| Formula | Space group | System | Functional | Remark | Result |
|---|---|---|---|---|---|
| W2C | P-31m | oxygen interstitial defect (O_i), ground-state configuration, O adjacent to 4 W and 3 C | r²SCAN | - | closest O-W contact 2.00 angstrom; closest O-C contact 2.38 angstrom; distance from O to the nearest ideal W lattice site 1.54 angstrom |
| AlN | - | complex of a hydrogen interstitial defect and the nitrogen vacancy (H_i–V_N), charge -2, Cs symmetry, local vibrational mode: the highest of 3 | PBEsol at r²SCAN's lattice | - | harmonic vibrational wavenumber 2021 cm⁻¹ |
| adsorbed SiHI2 on iPr-amd-precovered (1.3 nm⁻²) Ni/Si-terminated NiSi(111) | - | 1.54 nm² cell, iPr-amd: N,N'-diisopropylacetamidinate | r²SCAN+rVV10//rev-vdW-DF2 | the same calculation in rev-vdW-DF2 missed its lab check on clean surfaces | E_f [HI(g)/SiH4(g)/H2(g) reference] -2.79 eV |
| a-HfO2 on monolayer WS2 | - | O atom (bonded to 4 Hf at 2.06 to 2.44 Å; 4.2 Å from the defect's centre; 4.1 Å into the amorphous HfO2 from the other interface) at an O vacancy (charge +2; 6.2 Å into the amorphous HfO2 from the interface) in a stack | HSE06 ΔSCF on HSE06+D3(BJ) geometries | atoms' shifts narrowly missed their lab check; one small model of the interface; includes a wider rearrangement of the stack | ΔEB(O 1s) relative to the same atom in the defect-free system 0.90 eV |
| InP (F-43m) with Mn on 3.12% of the In sites (6.1×10²⁰ cm⁻³) | - | periodic array of neutral dopants, at the undoped r2SCAN+rVV10 lattice, site symmetry -43m, no spin-orbit coupling | r²SCAN | the same calculation in HSE06 missed its lab check | ΔEBM (pristine host, rigid-band model, equal hole density) 0.324 eV; Drude effective mass for an equal density of holes in the rigid bands of the undoped host 0.512 m₀; unscreened plasma energy of the undoped host in the rigid-band approximation at the same hole concentration 1.28 eV |
| isolated Co_ad on Cu(111) with a 1/4 ML O adlayer | - | - | r²SCAN+rVV10 | the added element's arrangement is assumed | nearest-neighbor O distance at the saddle point of the minimum-barrier hop 1.78 angstrom; adatom height at the transition state of the easiest hop, relative to the clean surface's outermost atom 0.80 angstrom; Bader charge at the transition state of the lowest-barrier hop 1.10 e; absolute value of the Hirshfeld-projected spin moment on the adatom, easiest-hop TS 2.46 μ_B |
| amorphous 5:1:3 indium-gallium-zinc oxide | - | O atom (bonded to 4 In; 3.31 Å from the defect) at an O vacancy with one H 3.8 Å away (charge -1; as H on metal; the missing O was bonded to 1 Ga and 2 Zn; the metals nearest to the vacant site are In at 1.6 Å, In at 1.8 Å, Zn at 1.9 Å, Zn at 3.5 Å and In at 3.6 Å) | r²SCAN | such values missed their lab check; a learned potential made the glass; it may ionize in a larger cell; metals trap two of the electrons, and in HSE06 such forms are almost never as stable as charge +1 | ¹⁷O quadrupolar coupling constant C_Q 2.76 MHz; quadrupolar asymmetry parameter ηQ 0.47 |
| single interstitial Ca atom in a-TiO2 | - | defect charge +2, ensemble average over cells | HSE06 on r²SCAN geometries | not checked against measurements; a learned potential made the glass; a lower path may be missing | migration barrier over 10 Å from the lowest-energy site 2.96 eV |